Computed values

Q: What does r2SCAN+rVV10 give for Gd₂Mg₈Bi₇ [R3̄m]?
A: The magnetic moment is 0.0 μ_B/atom.

Q: What does r2SCAN+U give for α-titanium monoxide (ISPIN = 1)?
A: The ΔEf is -2.6 eV atom⁻¹.
When TiO (alpha, C2/m) is measured, the formation enthalpy is -542.66 kJ/mol.